{"formula": "cubic Ba2WInO6", "sg": "Fm-3m", "case": "La-for-Ba substitution, substitution level 1/8", "xc": "BLYP", "remark": "doubtful: the average over energy may be far from the value at the Fermi level itself, and can even change the other way", "density of states within about 0.4 eV of the Fermi level [states/eV per atom]": 0.597}
{"formula": "tetragonal Zr2Si", "sg": "I4/mcm", "case": "Na-for-Si substitution, 12.5% Na doping", "xc": "r²SCAN", "lattice constant a [Å]": 6.643, "lattice constant c [Å]": 5.387, "mean distance from the doped site to its 10 nearest neighbours [Å]": 2.900, "change in volume per atom [%]": 2.095}
{"formula": "enargite-type Cu3PS4", "case": "Hg-for-Cu substitution (site 1 of 2), substitution level 1/12", "xc": "PBEsol", "substitution energy [eV]": 1.73}
{"formula": "orthorhombic Rb2AgNbS4(100) slab", "sg": "Fddd", "case": "4.4-Å-thick slab", "xc": "r²SCAN", "work function [eV]": 3.49}
{"formula": "Ba6SiGeO2", "sg": "I-42m", "xc": "LDA", "remark": "doubtful: it includes the strain energy of another functional's geometry", "energy of formation [eV per atom]": -1.39}
{"formula": "tetragonal CaWO4", "sg": "I41/a", "case": "Sc-for-Ca substitution, substitution level 1/8", "xc": "HSE06", "calculated widest gap near the Fermi level [eV]": 4.585, "calculated gap between filled and empty levels [eV]": 0.000, "net spin moment of the cell [μB]": 1, "largest spin moment on one atom [μB]": 0.200}
{"formula": "Mg2CdHgTe4", "sg": "I-4", "xc": "PET-OMAD-S (machine-learned potential)", "shear modulus (Hill average) [GPa]": 9.66, "Young's modulus (Hill average) [GPa]": 26.69, "elastic constant C11 [GPa]": 44.36, "elastic constant C12 [GPa]": 33.93, "elastic constant C13 [GPa]": 34.06, "elastic constant C33 [GPa]": 45.16}
{"formula": "tetragonal ScHf3Ir12", "sg": "P4/mmm", "case": "neutral vacancy on the Ir sublattice (site 3 of 5), 32-atom supercell", "xc": "r²SCAN", "density of states within about 0.4 eV of the Fermi level [states/eV per atom]": 0.797}
{"formula": "gamma-Nb4N3", "sg": "I4/mmm", "xc": "r²SCAN", "lattice constant a [Å]": 4.396, "lattice constant c [Å]": 8.615, "experiment": "a = 4.382, c = 8.632 Å (tetragonal ordered)"}
{"formula": "trigonal Zr2SnPtSe8", "sg": "P3m1", "xc": "rVV10", "density of states within about 0.4 eV of the Fermi level [states/eV per atom]": 0.189}
{"formula": "tetragonal GaAl4As2Sb3", "sg": "I-4m2", "xc": "HISS", "calculated smallest direct gap [eV]": 1.842, "hole mass (harmonic mean over directions) [m_e]": 0.224}
{"formula": "ScPd2Ni", "sg": "P4/mmm", "case": "neutral Sc vacancy, 32-atom cell, from the pure elements", "xc": "r²SCAN", "remark": "doubtful: it includes the strain energy of another functional's geometry", "defect formation energy [eV]": 4.14}
{"formula": "KAgF5", "case": "(100) slab, thickness: approx. 13 Å, indexing: ordered cell, substitution: Br for outermost F", "xc": "HISS", "calculated band gap [eV]": 0.00}
{"formula": "K2CdSiTe4", "case": "(100) slab, thickness: approx. 13 Å, indexing: ordered cell, substitution: S for outermost Te", "xc": "rVV10", "ionization potential [eV]": 5.21}
{"formula": "rhombohedral Y3ScO6", "sg": "R-3", "case": "Al-for-Sc substitution (site 1 of 2), substitution level 1/4", "xc": "r2SCAN+rVV10", "calculated widest gap near the Fermi level [eV]": 5.105, "calculated gap between filled and empty levels [eV]": 5.105}
{"formula": "orthorhombic TaNb2MoS8", "sg": "Pmm2", "case": "neutral vacancy on the S sublattice (site 1 of 4), 24-site supercell, all Δμ = 0 relative to the elemental phases", "xc": "HSE06+D3(BJ)", "remark": "doubtful: it includes the strain energy of another functional's geometry", "defect formation energy [eV]": 3.62}